* orthorhombic MgHg2Hf3Ti3Ag3 (Cmm2), +1% uniaxial strain along [010]: r²SCAN average volume per atom 19.2 Å³/atom
* orthorhombic Sc2GaSb (Cmcm), -2.4% uniaxial strain along [001]: HSE06 average volume per atom 22.5 Å³/atom